DFT results

Task: estimate the GGA-PBEsol result for InB₄Sb₅ in #44 (remark: without LO-TO splitting).
Answer: highest phonon wavenumber at q = 0 (without LO–TO splitting) 592 cm-1

Task: estimate the HISS result for BeHg3S4 in I-42m (+1% biaxial strain in the (001) plane, other dimensions held) (remark: without LO-TO splitting).
Answer: highest phonon wavenumber at q = 0 (without LO–TO splitting) 480 cm-1

Task: estimate the PET-OMAD-S (machine-learned potential) result for Sn₂Pb₃MgSe₆ in #156 (sheared by +3.6% between the [11-20] and [1-100] axes) (remark: without LO-TO splitting).
Answer: highest phonon wavenumber at q = 0 (without LO–TO splitting) 238 cm-1

Q: What does r²SCAN give for K2NiF4-type Ca2SiO4 in I4/mmm (+2.4% uniaxial strain along [110]) (remark: without LO-TO splitting)?
A: The highest phonon wavenumber at q = 0 (without LO–TO splitting) is 714 cm-1.

Q: What does rev-vdW-DF2 give for AuSnBi in F-43m (remark: without LO-TO splitting)?
A: The highest phonon wavenumber at q = 0 (without LO–TO splitting) is 89 cm-1.

Q: What does r²SCAN give for Sr2CaAl in P4mm (remark: without LO-TO splitting)?
A: The highest phonon wavenumber at q = 0 (without LO–TO splitting) is 196 cm-1.

Q: What does GGA-PBEsol give for In₄GaAs₃P₂ in #160 (3 GPa) (remark: without LO-TO splitting)?
A: The highest phonon wavenumber at q = 0 (without LO–TO splitting) is 337 cm-1.

Q: What does r²SCAN give for Pb₃Si₂ in #166 (remark: without LO-TO splitting)?
A: The highest phonon wavenumber at q = 0 (without LO–TO splitting) is 423 cm-1.